Simulation summary

According to r2SCAN molecular dynamics, a lattice Mg atom given an initial recoil energy in MgO (magnesia) (Fm-3m) (primary knock-on atom with 6 bonds to O, initial kinetic energy 74 eV, directed along [-1 0.09 0.76], 37° from head-on with a bonded neighbor, aimed 0.5 Å wide of the Mg atom 2.9 Å ahead, one 184-atom simulation at 0 K) has a kinetic energy of the struck atom (at 3.25 fs) of 69.05 eV, a kinetic energy of the struck atom (at 4.67 fs) of 63.21 eV, a kinetic energy of the struck atom (at 7.14 fs) of 51.35 eV, a kinetic energy of the struck atom (at 10.48 fs) of 15.69 eV, a kinetic energy of the struck atom (at 15.55 fs) of 4.96 eV and a kinetic energy of the struck atom (at 22.49 fs) of 1.36 eV.
According to r2SCAN molecular dynamics, a recoiling Al atom in AlSb (F-43m) (bonded to 4 Sb, 144-atom cell at 0 K, kicked along [0.34 0.92 -1], 49° from pointing at a bonded neighbour, on a line that passes 1.1 Å from the Al atom 4.2 Å ahead, one trajectory after a recoil of 7.57 eV) has a kinetic energy of the struck atom (at 4.38 fs) of 7.22 eV, a kinetic energy of the struck atom (at 5.94 fs) of 6.96 eV, a kinetic energy of the struck atom (at 7.54 fs) of 6.65 eV, a kinetic energy of the struck atom (at 10.84 fs) of 5.94 eV, a kinetic energy of the struck atom (at 16.18 fs) of 5.01 eV and a kinetic energy of the struck atom (at 23.86 fs) of 4.62 eV.
At the r2SCAN molecular dynamics level, a lattice Te atom given an initial recoil energy in Sb2Te3 (antimony(III) telluride) (tetradymite structure, 3-fold coordinated by Sb, 140-atom supercell at 0 K, r2SCAN+rVV10 lattice constants, recoil ~3° from [11-20] and 42° from a bond direction, impact parameter 0.2 Å with the Te atom 4.3 Å ahead, single trajectory at 8.29 eV recoil energy) shows a kinetic energy of the struck atom (at 8.04 fs) of 8.13 eV, a kinetic energy of the struck atom (at 11.25 fs) of 7.97 eV, a kinetic energy of the struck atom (at 17.78 fs) of 7.46 eV, a kinetic energy of the struck atom (at 24.56 fs) of 6.68 eV, a kinetic energy of the struck atom (at 35.59 fs) of 5.28 eV and a kinetic energy of the struck atom (at 52.42 fs) of 4.03 eV.
At the r2SCAN molecular dynamics level, a lattice N atom given an initial recoil energy in Si3N4 (silicon nitride) (beta-Si3N4, struck atom on a threefold rotation axis, 3 bonds to Si, box of 182 atoms at 0 K, initial kinetic energy 46.9 eV directed at approx. 3° to [10-10], 6° from the vector to a bonded atom, Si atom 1.7 Å ahead and 0.2 Å off the recoil line, single simulation) shows a kinetic energy of the struck atom (at 2.66 fs) of 27.79 eV, a kinetic energy of the struck atom (at 3.6 fs) of 10.38 eV, a kinetic energy of the struck atom (at 5.36 fs) of 3.35 eV, a kinetic energy of the struck atom (at 8.2 fs) of 10.08 eV, a kinetic energy of the struck atom (at 12.1 fs) of 8.81 eV and a kinetic energy of the struck atom (at 17.09 fs) of 5.99 eV.